DFT results

La2RhNi8Al (space group Cmmm), neutral Ni vacancy (next to 1 Al, 3 La, 7 Ni and 1 Rh), 36-atom cell, from the pure elements
functional: HSE06 hybrid DFT
remark: doubtful: it includes the strain energy of another functional's geometry
formation energy E_f: 0.85 eV

RhCo2Ni3Al6 (space group Amm2), neutral Co-on-Al antisite (next to 6 Al, 4 Co, 2 Ni and 2 Rh), 24-atom cell, from the pure elements
functional: BEEF-vdW
remark: doubtful: it includes the strain energy of another functional's geometry
formation energy E_f: 1.79 eV

AlKS2 (space group C2, #5), neutral sulfur-site vacancy (V_S) (4-fold site), supercell size: 32 atoms, reference: pure elements
functional: PET-OMat-S (machine-learned potential)
formation energy E_f: 3.43 eV

Se5SrY4 (space group R-3m, #166), neutral yttrium-site vacancy (V_Y) (site 1 of 2), supercell size: 30 atoms, reference: pure elements
functional: PET-MAD-S 1.6 (machine-learned potential)
formation energy E_f: 0.79 eV

BaO6OsPb (space group P312, #149), neutral barium self-interstitial (Ba_i), supercell size: 27 atoms, reference: pure elements
functional: LAK
remark: doubtful: it includes the strain energy of another functional's geometry
formation energy E_f: -4.76 eV

ordered Sc0.5In0.5N (space group Pmc21, #26), neutral nitrogen-site vacancy (V_N) (site 2 of 2), supercell size: 32 atoms, reference: pure elements
functional: PET-OMat-S (machine-learned potential)
formation energy E_f: 1.83 eV

Hf2MoRu (space group P4/mmm, #123), neutral hafnium antisite on the ruthenium site (Hf_Ru), supercell size: 32 atoms, reference: pure elements
functional: DFT (PBEsol)
formation energy E_f: 2.13 eV

Ge2InO7Sc (space group C2, #5), neutral oxygen-site vacancy (V_O) (site 1 of 4), supercell size: 33 atoms, reference: pure elements
functional: HSE06 hybrid DFT
remark: doubtful: it includes the strain energy of another functional's geometry
formation energy E_f: 3.73 eV

Ge3N8SiSn2 (space group R3m, #160), neutral germanium-site vacancy (V_Ge), supercell size: 28 atoms, reference: pure elements
functional: r²SCAN+D3(BJ)
remark: doubtful: it includes the strain energy of another functional's geometry
formation energy E_f: 6.97 eV

GaIn5P5Sb (space group Pmm2, #25), neutral indium-site vacancy (V_In) (site 2 of 5), supercell size: 24 atoms, reference: pure elements
functional: r2SCAN meta-GGA
formation energy E_f: 2.62 eV

Cd5Te7Zn2 (space group R3m, #160), neutral cadmium-site vacancy (V_Cd) (site 1 of 5), supercell size: 42 atoms, reference: pure elements
functional: HSE06 hybrid DFT
remark: doubtful: it includes the strain energy of another functional's geometry
formation energy E_f: 3.35 eV

BaPtZn (space group P63/mmc, #194), neutral platinum-site vacancy (V_Pt), supercell size: 36 atoms, reference: pure elements
functional: PET-OMAD-S (machine-learned potential)
formation energy E_f: 1.74 eV

Ir3Mg2Zn3 (space group Amm2, #38), neutral iridium-site vacancy (V_Ir) (site 1 of 2), supercell size: 24 atoms, reference: pure elements
functional: DFT (PBEsol)
formation energy E_f: 0.96 eV

MgAu2O4 (space group C2/c), neutral Mg vacancy, 28-atom cell, from the pure elements
functional: HSE06 hybrid DFT
remark: doubtful: it includes the strain energy of another functional's geometry
formation energy E_f: 8.87 eV

HgSSeZn (space group Pm, #6), neutral selenium antisite on the sulfur site (Se_S) (next to 1 Hg and 3 Zn), supercell size: 32 atoms, reference: pure elements
functional: PET-OMAD-S (machine-learned potential)
formation energy E_f: 0.11 eV

Al2Sc9Zr (space group P4/mmm, #123), neutral aluminum antisite on the scandium site (Al_Sc) (site 1 of 4), supercell size: 24 atoms, reference: pure elements
functional: PET-OMat-S (machine-learned potential)
formation energy E_f: -0.62 eV

N2Rb2Te (space group C2/c, #15), neutral tellurium-site vacancy (V_Te), supercell size: 30 atoms, reference: pure elements
functional: DFT (PBEsol)
remark: doubtful: the cell isn't fully relaxed
formation energy E_f: 2.92 eV

AuY3Zn2 (space group P4/mmm, #123), neutral gold-site vacancy (V_Au), supercell size: 24 atoms, reference: pure elements
functional: r2SCAN meta-GGA
formation energy E_f: 2.38 eV

ordered Hg0.5Zn0.5S (space group Pm, #6), neutral zinc antisite on the mercury site (Zn_Hg) (site 3 of 3), supercell size: 24 atoms, reference: pure elements
functional: DFT (PBEsol)
formation energy E_f: -1.34 eV

C3TaTiV (space group P3m1, #156), neutral oxygen in an interstitial position (O_i), supercell size: 24 atoms, reference: pure elements
functional: r2SCAN meta-GGA
formation energy E_f: 2.69 eV

AuNaPbTe2 (space group P-1, #2), neutral lead self-interstitial (Pb_i), supercell size: 30 atoms, reference: pure elements
functional: SG4
remark: doubtful: it includes the strain energy of another functional's geometry
formation energy E_f: 1.15 eV

Cl6LiNa2Tl (space group R3, #146), neutral sodium-site vacancy (V_Na) (site 1 of 2), supercell size: 40 atoms, reference: pure elements
functional: HSE06 hybrid DFT
remark: doubtful: it includes the strain energy of another functional's geometry
formation energy E_f: 5.85 eV

Ag4As3SbSr2 (space group P-4m2, #115), neutral strontium-site vacancy (V_Sr), supercell size: 30 atoms, reference: pure elements
functional: OFR2
remark: doubtful: it includes the strain energy of another functional's geometry
formation energy E_f: 3.84 eV

Pd7Te (space group Fm-3m, #225), neutral palladium-site vacancy (V_Pd) (next to 12 Pd), 32-atom cell, Te-rich growth conditions
functional: PET-OMat-S (machine-learned potential)
formation energy E_f: 1.18 eV